First-principles data

According to r2SCAN+rVV10, LiTl2GeCl5 (Cmc2_1) has a mean Bader basin volume V_Bader of Li of 3.7 Å3, a mean Bader basin volume V_Bader of Tl of 29.8 Å3, a mean Bader basin volume V_Bader of Ge of 16.9 Å3 and a mean Bader basin volume V_Bader of Cl of 31.1 Å3.
According to r²SCAN, Rh2MnSi (P4/mmm) has a rhodium 4d density of states at the Fermi energy per eV per rhodium atom of 0.21, a manganese 3d density of states at the Fermi energy per eV per manganese atom of 0.097 and a silicon 3p density of states at the Fermi energy per eV per silicon atom of 0.11.
According to r²SCAN, ZnPuF6 (Fm-3m) has an atomic volume of 18.0 A^3/atom.
According to r²SCAN, Y2Mg2In (R-3m) has a spectral width of the indefinite-permittivity range of 0.00 eV and an average interband contribution to Im(ε) in the 800–2500 nm range of 33.